First-principles data

Crystal	Space group	System	Theory	Largest displacement magnitude among host-lattice atoms [Å]
Sn₂SrAs₂	R3̄m, rhombohedral	neutral Snᵢ, 35-atom simulation cell, +1.6% equibiaxial strain parallel to (0001)	GGA-PBEsol	1.725
MgH₂MoO₅	P1̄, triclinic	neutral Vac_O (site 2 of 5), cell size N_atoms = 36	GGA-PBEsol	0.599